Calculated properties

Within PET-OMat-S+D3(BJ) (machine-learned potential), WAlSe4 (C2/m) is found to have a volume of 21 Å³/atom.